Calculated properties

Task: estimate the r²SCAN+rVV10 result for K3ScSb2 [Ibam, No. 72].
Answer: energy of formation -0.77 eV/atom

Q: What does r2SCAN give for NiPt2In4 [R-3m, No. 166]?
A: The energy of formation is -0.40 eV/atom.

Task: estimate the r2SCAN result for BaAlV2O8 [P-3m1].
Answer: energy of formation -2.74 eV/atom

Task: estimate the r2SCAN result for VNiZn [I4mm, No. 107].
Answer: energy of formation -0.15 eV/atom

Task: estimate the r²SCAN+rVV10 result for PbPaCl6 [C2/m].
Answer: energy of formation -1.93 eV/atom

Q: What does r2SCAN give for LiCuPuSe3 [Cmcm, No. 63]?
A: The energy of formation is -1.22 eV/atom.

Q: What does r2SCAN give for Y2RhIr3Si4 [P-4m2, No. 115]?
A: The energy of formation is -1.15 eV/atom.

Task: estimate the r2SCAN result for Ca2PbNpO6 [R3, No. 146].
Answer: energy of formation -2.83 eV/atom